Calculated properties

Mg4Ir7P6 in Im-3m, no. 229 by r2SCAN → per-atom electron population of the occupied Ir(5d) states 8.0, iridium 5d band centre (filled states only, Fermi level at zero) -3.79 eV, per-atom electron population of the occupied P(3p) states 3.8, phosphorus 3p band centre (filled states only, Fermi level at zero) -5.58 eV
PtPb3Bi in P42/mnm, no. 136 by r2SCAN+rVV10 → average QTAIM atomic volume of Pt 22.3 Å^3, average QTAIM atomic volume of Pb 28.0 Å^3, average QTAIM atomic volume of Bi 28.9 Å^3